Calculated properties

Task: estimate the the study of a defect (r2SCAN, against HSE06's band edges) result for Mn substituting for Si in Zn2SiO4 phase IV.
Answer: defect formation energy E_f (E_F at midgap, most favorable chemical potentials) 1.81 eV

Q: What does r2SCAN+rVV10 give for MgCu2SiTe3S (Cm, #8)?
A: The ρ_calc is 4.97 g/cm^3, the formation energy with respect to competing phases is 88 meV/atom and the cohesive energy per atom is 3.59 eV per atom.

Task: estimate the r2SCAN+rVV10 result for Cs8NiAu8I15Br8 (P1).
Answer: bulk elastic modulus 16 GPa

Q: What does r²SCAN give for V8Y7PrO32 (I-4, #82)?
A: The ρ_calc is 4.87 g/cm^3 and the formation energy with respect to competing phases is 26 meV/atom.